Computed values

We ran DFT-PBEsol on O-deficient orthorhombic Pca2_1 Hf0.25Zr0.75O2 with uncompensated vacancies on 3.12% of the O sites (0 GPa, one Zr24Hf8O62 quasirandom supercell, spatially uniform +P to −P switching, cross-plane oxygen motion through Pbcm) (remark: not checked against measurements; a harder search found a lower structure) and found that its switching barrier Eb is 122.9 meV per formula unit and its total energy change on polarization reversal with the dopant configuration frozen is 3.3 meV per formula unit.
When the Nb-Ge pair (NbZr–GeZr) in monoclinic ZrO2 (charge 0, spin 1/2, about C1 symmetry, nucleus: Zr with 7 O at 2.05 to 2.28 Å, 3.65 Å from the atom with the most spin) is calculated with r2SCAN on HSE06 geometries (remark: not checked against measurements; this charge is never the stable one), the e²qQ/h (⁹¹Zr) is -19.9 MHz.